First-principles data

At the HSE06 on r2SCAN geometries level, a Zn atom (neighbours O at 1.86, 1.95, 2.00 and 2.18 Å; nearest metal Ga at 2.86 Å; 4.53 Å from the defect) at interstitial H (charge 0; as H on metal; nearest metals Zn at 1.6 Å, In at 2.1 Å, Zn at 3.2 Å, In at 3.5 Å and Ga at 3.6 Å) in low-density amorphous InGaZnO4 (4.75 g/cm³) (remark: a learned potential made the glass; the structure isn't a minimum in HSE06; the isotropic part lacks core polarization; this form is never the stable one in HSE06) shows a Fermi contact term a_iso for ⁶⁷Zn of -2.8 MHz, a ⁶⁷Zn hyperfine tensor eigenvalue closest to zero of -0.9 MHz, a ⁶⁷Zn hyperfine tensor eigenvalue of second-largest magnitude of -3.3 MHz and a ⁶⁷Zn HFC tensor principal value of greatest magnitude of -4.4 MHz.